Simulation summary

a-InGaZnO4, O atom (of a hydroxyl; neighbours Ga at 1.95 Å (which has 4 O), In at 2.24 Å (6 O), In at 2.57 Å (5 O); H at 0.969 Å; 0.97 Å from the defect) at interstitial H (charge +1; as a hydroxyl; nearest metals Ga at 2.5 Å, In at 2.6 Å, In at 2.8 Å, Zn at 2.8 Å and Ga at 2.8 Å) by LAK with a full core hole on r2SCAN geometries (remark: such values missed their lab check; a learned potential made the glass) → shift of the onset of the O K-edge absorption (relative to the same atom without the defect) 2.24 eV, shift of the centroid of the O K-edge absorption (relative to the same atom without the defect) 0.81 eV